Computed values

Calculations on a defect pair of a N-for-O substitution and a native Ga interstitial in monoclinic gallium sesquioxide (+1 charge state, spin-1/2, at the O site with 3 Ga neighbors at an average distance of 1.87 Å, near-Cs symmetry) with HSE06 (remark: this charge is never the stable one) yield a total spin population on the Ga atoms of 0.51 electrons, a total spin population on the N atoms of 0.00 electrons and a total spin population on the O atoms of 0.49 electrons.

Calculations on a defect pair of a Mn-for-Ga substitution and a Zn-for-Ga substitution in wurtzite gallium mononitride (#186) (defect charge -1, total spin 2, approximate point group Cs) with PBEsol on HSE06 geometries yield a total spin population on the Ga atoms of 0.15 electrons, a total spin population on the Mn atoms of 3.55 electrons, a total spin population on the N atoms of 0.29 electrons and a total spin population on the Zn atoms of 0.00 electrons.